First-principles data

Calculations on an O atom (neighbours In at 2.12 Å (which has 4 O), Ga at 2.12 Å (6 O), In at 2.13 Å (6 O), In at 2.42 Å (6 O); 2.21 Å from the defect) at an O vacancy (charge +2; the missing O was bonded to 3 In and 1 Ga; nearest metals In at 2.1 Å, Ga at 2.3 Å, In at 2.5 Å, In at 3.0 Å and Ga at 3.3 Å) in amorphous form of InGaZnO4 with LAK ΔSCF on r²SCAN geometries (remark: not checked against measurements; a learned potential made the glass; includes a lasting rearrangement of the glass; without the cell's charged background, about 0.2 eV higher per unit of positive charge) yield a core-level O 1s binding-energy shift (relative to its element's mean in the defect-free film) of 0.07 eV. Calculations on adsorbed NBN on Ru(0001) with RPBE//rev-vdW-DF2 (remark: the same calculation in rev-vdW-DF2 missed its lab check) yield a formation energy (against NH3(g), BH3(g) and H2(g)) of -0.05 eV. Calculations on the reaction [C4H9S]* + HfI4 → I* + [C4H9S]HfI3 at a full inhibitor layer of butanethiol (bound by BuSH + OH* → C4H9S* + H2O; 3.3 per nm²) on amorphous HfO2 with 6.7 OH per nm² (1.19 nm² cell, gas at 10 Pa) with transition-state theory on HSE06-D3(BJ)//r²SCAN+rVV10 (remark: not checked against measurements; from a constrained structure, not a true saddle; in the adsorbed product the ligand only bridges to the surface; one patch of a glass that a learned potential made; with estimated vibrations) yield a log10 of the reverse rate constant in s⁻¹ (250 °C) of 9.1. With transition-state theory on r²SCAN+rVV10, we obtain for the reaction O-H* + Hf(NMe2)4 → O-Hf(NMe2)3* + HNMe2 (Hf(NMe2)4 = tetrakis(dimethylamido)hafnium) on methylated amorphous SiO2 (a model of SiOCH), with 2.8 Si-CH3 and 1.4 OH per nm² (1.45 nm² cell, gas at 10 Pa) (remark: this method missed its lab check on sticking probabilities; an upper limit; no saddle was found; one patch of a glass that a learned potential made; the slab may have a lower form) a log10 of the reaction probability per collision (250 °C) of 0.0. With HSE06, we obtain for magnesium-site yttrium in MgO (chemical potentials referenced to the elemental phases) (remark: a lower state may be missing; a hybrid suits this metal reservoir poorly; not checked against measurements) a formation energy with Fermi level in mid gap of -0.53 eV, a most stable charge with Fermi level in mid gap of 1 e and a formation energy with Fermi level at valence band top (charge +1) of -3.80 eV. Calculations on a defect pair of the vacancy and fluorine in an interstitial position in Si (charge 0, spin 1/2, about Cs symmetry, nucleus: Si with 4 Si at 2.36 Å, 5.85 Å from the atom with the most spin, mean of 2 alike) with HSE06 yield a net spin on the atom (in its Voronoi cell) of 0.017 electrons, a net s spin on the atom (in its PAW sphere) of 0.002 electrons and a net p spin on the atom (in its PAW sphere) of 0.006 electrons. Calculations on the reaction Hf(NMe2)4 → C8H23HfN4* + H* (by C-H scission; Hf(NMe2)4 = tetrakis(dimethylamido)hafnium) at a full inhibitor layer of bis(dimethylamino)dimethylsilane (bound by SiMe2(NMe2)2 → SiC4H12N* + C2H6N*; 1.3 per nm²), less one molecule per cell, on bare tungsten(110) (1.48 nm² supercell, gas pressure 10 Pa) with transition-state theory on rev-vdW-DF2//r²SCAN+rVV10 (remark: not checked against measurements; with estimated vibrations) yield a Arrhenius activation energy of the reaction from the adsorbed state (250 °C) of 0.35 eV, a log10 of the rate constant of the reaction from the adsorbed state in s⁻¹ (250 °C) of 9.8, a log10 of the reverse rate constant in s⁻¹ (250 °C) of 4.9 and a log10 of the reaction probability per collision (250 °C) of 0.0. Calculations on a Ga atom (neighbours O at 1.81, 1.82 and 1.90 Å; nearest metal Zn at 2.72 Å; 1.73 Å from the defect) with the most spin in its sphere at an O vacancy holding one H (charge 0; as H on metal; the missing O was bonded to 2 Ga and 2 Zn; nearest metals Ga at 1.6 Å, Ga at 1.7 Å, Zn at 2.1 Å, Zn at 2.4 Å and Zn at 2.9 Å) in Ga-Zn-O in the amorphous phase (Ga:Zn at. ratio 1:1) with LAK on r²SCAN geometries (remark: a learned potential made the glass; this form is never the stable one in HSE06) yield a net s spin on the atom (in its PAW sphere) of 0.041 electrons, a net p spin on the atom (in its PAW sphere) of 0.053 electrons and a net d spin on the atom (in its PAW sphere) of 0.012 electrons.